* P-4m2 CdZnTe2(100) [zincblende (110)]/I-42m Cu2ZnGeS4(110) junction: r2SCAN+rVV10 with HSE06 band edges valence band offset (CdZnTe2 relative to Cu2ZnGeS4) 0.75 eV, conduction band offset (CdZnTe2 relative to Cu2ZnGeS4) 0.62 eV
* I-42d ZnGeAs2(110)/F-43m CuBr(110) junction: r2SCAN+rVV10 with dielectric-dependent hybrid r2SCAN band edges (remark: not checked against measurements) valence band offset (ZnGeAs2 relative to CuBr) 0.86 eV, conduction band offset (ZnGeAs2 relative to CuBr) -0.84 eV
* Fd-3m CoCr2O4(110)/Cmcm Sr2Ta2O7(010) junction: r2SCAN+rVV10 with HSE06 band edges valence band offset (CoCr2O4 relative to Sr2Ta2O7) 2.24 eV, conduction band offset (CoCr2O4 relative to Sr2Ta2O7) 1.73 eV
* F-43m VFeSb(110)/Cm AlGa3N4(010) [wurtzite (11-20)] junction: r2SCAN+rVV10 with HSE06 band edges valence band offset (VFeSb relative to AlGa3N4) 1.61 eV, conduction band offset (VFeSb relative to AlGa3N4) -0.68 eV
* Fm-3m NaI(100)/I4/mmm SnF4(001) junction: r2SCAN+rVV10 with HSE06 band edges valence band offset (NaI relative to SnF4) 5.42 eV, conduction band offset (NaI relative to SnF4) 4.35 eV
* P4mm PbTiO3(210)/P63/mmc SrAgP(10-10) junction: r2SCAN+rVV10 with HSE06 band edges valence band offset (PbTiO3 relative to SrAgP) -2.55 eV, conduction band offset (PbTiO3 relative to SrAgP) -0.63 eV
* Cmce P(010)/Pnma MoO3(100) junction: r2SCAN+rVV10 with HSE06 band edges valence band offset (P relative to MoO3) 3.03 eV, conduction band offset (P relative to MoO3) 0.21 eV
* I-42d SiO2(110)/R-3m Bi2Se3(0001) junction: r2SCAN+rVV10 with HSE06 band edges valence band offset (SiO2 relative to Bi2Se3) -3.74 eV